Computed values

| Formula | Case | Method | Remark | ΔETS relative to the clean surface (gas-phase reference for both) [eV] |
|---|---|---|---|---|
| reaction Ti(cyclo[CCHCHCHCH])* → Ti* + cyclo[CCHCHCHCH]* on Si-terminated C54-TiSi2(111) precovered with 2.2 Ti(Cp) per nm² | simulation cell of 1.82 nm² in the surface plane | rev-vdW-DF2 | this method missed its lab check on clean surfaces' barriers; only an estimate, as no saddle converged; the clean surface's cell may differ in width | 0.45 |
| H2O2* → 2 OH* step on Rh(111) bearing an adlayer of 6.0 CH3C/nm² | simulation cell of 1.01 nm² in the surface plane | r2SCAN+rVV10//rev-vdW-DF2 | the same calculation in rev-vdW-DF2 missed its lab check on clean surfaces' barriers; the slab's lower magnetic state isn't used; the clean surface's value is doubtful | 0.09 |
| the reaction RuCl(CO)* → RuCl* + CO* on Al-terminated RuAl(100) precovered with 5.6 C per nm² | 1.07 nm² cell | rev-vdW-DF2 | this method missed its lab check on clean surfaces' barriers; the barrier may be too high, as the path starts above the reactants' lowest state; the surface itself rearranges; the layer rearranges into a higher form than its reference, and a lower one may exist; the barrier may be too low, as DFT didn't follow the whole path | -0.24 |
| decomposition of HCOOH* to CHOH* + O* over Mo(110) in the presence of coadsorbed cyclopentadienyl (Cp) at 2.3 nm⁻² | simulation cell of 1.75 nm² in the surface plane | rev-vdW-DF2 | this method missed its lab check on clean surfaces' barriers; the barrier may be too high, as the path starts above the reactants' lowest state; the clean surface's cell may differ in width | 0.13 |